Simulation summary

Crystal; Symmetry; System; Method; Result
hexagonal HfZrCS; P6̄m2, hexagonal; Ge incorporated on the C sublattice, 1-in-8 replacement; SOGGA; DOS near EF (about ±0.4 eV) 0.236 states/eV per atom
Sn2Si6C7Ge; Cm; neutral Ge-on-Sn antisite (site 1 of 2), 32-atom cell; DFT-PBEsol; DOS near EF (about ±0.4 eV) 0.087 states/eV per atom
LaV2Si2C; P4/mmm; neutral C vacancy, 24-atom cell; DFT-HSE06; DOS near EF (about ±0.4 eV) 0.408 states/eV per atom
hexagonal ordered Nb₂In₀.₅Ga₀.₅B; P6̄m2, hexagonal; Pb incorporated on the In sublattice, 1-in-4 replacement; DFT-r2SCAN; DOS near EF (about ±0.4 eV) 0.325 states/eV per atom
rhombohedral Cu₆Zn; R3̄, rhombohedral; -; BEEF-vdW; DOS near EF (about ±0.4 eV) 0.292 states/eV per atom
monoclinic Hf₅Te₆Se₂; C2/m, monoclinic; -; DFT-PBEsol; "DOS near EF (about ±0.4 eV) 0.466 states/eV per atom; mixing enthalpy with respect to C2/m Hf₅Te₈ and C2/m Hf₅Se₈ 13.61 meV per atom"
MnCu2Ga; P4/mmm; neutral Cu-on-Ga antisite, 32-atom cell; DFT-r2SCAN; "DOS near EF (about ±0.4 eV) 0.377 states/eV per atom; spin polarization near the Fermi level -0.91 %; total magnetic moment per cell 1.157 Bohr magnetons; largest atomic spin magnetic moment 3.813 Bohr magnetons"
tetragonal Nb₇V; I4/mmm, tetragonal; neutral vacant Nb site (next to 12 Nb and 2 V), 32 atoms/cell; DFT-HSE06; DOS near EF (about ±0.4 eV) 1.147 states/eV per atom
orthorhombic La₂AlSi; Pmc2₁, orthorhombic; As incorporated on the Si sublattice, 1-in-8 replacement; DFT (LDA); DOS near EF (about ±0.4 eV) 0.896 states/eV per atom
orthorhombic Mg₄Cd₂Y₃Ag₃; Imm2, orthorhombic; -; DFT-r2SCAN; "DOS near EF (about ±0.4 eV) 0.439 states/eV per atom; polycrystalline shear modulus in the Voigt-Reuss-Hill approximation 27.75 GPa; VRH Young's modulus 72.16 GPa; mixing enthalpy with respect to F4̄3m Mg₂YAg and F4̄3m Cd₂YAg 14.43 meV per atom; Poisson's ratio (Voigt–Reuss–Hill average) 0.300; polycrystalline longitudinal sound velocity 4.086 km/s"
Mo2Co3Rh3; Pm; -; DFT-HSE06; "DOS near EF (about ±0.4 eV) 0.419 states/eV per atom; spin polarization near the Fermi level 9.95 %; largest atomic spin magnetic moment 1.907 Bohr magnetons"
A15 niobium-tin; -; -; r2SCAN+rVV10+SOC; DOS near EF (about ±0.4 eV) 1.099 states/eV per atom
orthorhombic Sr₅In₃; Fmmm, orthorhombic; Sn incorporated on the In sublattice (site 1 of 3), 1-in-12 replacement; DFT-PBEsol; DOS near EF (about ±0.4 eV) 1.049 states/eV per atom
tetragonal CaPd₄Sn₂; I4/mcm, tetragonal; Cd incorporated on the Pd sublattice, 1-in-16 replacement; DFT-PBEsol; DOS near EF (about ±0.4 eV) 0.413 states/eV per atom
hexagonal V₃C₂Si; P6₃/mmc, hexagonal; -; DFT-PBEsol; DOS near EF (about ±0.4 eV) 0.677 states/eV per atom
rhombohedral Cr₄SbSe₈; R3̄m, rhombohedral; Cl incorporated on the Se sublattice (3-fold site), 1-in-16 replacement; DFT (LDA); "DOS near EF (about ±0.4 eV) 0.368 states/eV per atom; spin polarization near the Fermi level 90.66 %; total magnetic moment per cell 23.06 Bohr magnetons; largest atomic spin magnetic moment 3.428 Bohr magnetons"